Calculated properties

trifluoroacetylacetone (enol) adsorbed on Ir(111), with a quarter layer of O in fcc hollows (2×2), coverage 0.98 per nm², intact by r2SCAN+rVV10 (remark: a bond of the surface opens) -> surface preparation energy (distortion to the adsorption geometry) 2.30 eV, adsorbate preparation energy 4.11 eV, interaction energy between the deformed adsorbate and the deformed surface -8.44 eV, E<sub>ads</sub>,nl (nonlocal dispersion part of the adsorption energy) -0.80 eV
an O vacancy near the interface of SiO2 on Si3N4, 1.4 Å into the amorphous SiO2 from interface 2, at a site bonded to 2 Si, Fermi level at the VBM of amorphous Si3N4, against O2 molecules by hybrid DFT (HSE06) (remark: one site in one model; not checked against measurements) -> E<sub>f</sub> (q = +2) 4.86 eV, E<sub>f</sub> (q = +1) 5.55 eV